Q: What does r2SCAN+rVV10 give for a Ta adatom on Cu(100) (remark: functionals disagree on its spin)?
A: The distance to the nearest Cu atom (at its lowest site) is 2.45 Å, the height above the clean surface's outermost atom (at its lowest site) is 1.65 Å, the Bader charge (at its lowest site) is 0.67 e and the magnitude of its Hirshfeld spin moment (at its lowest site) is 1.28 μB.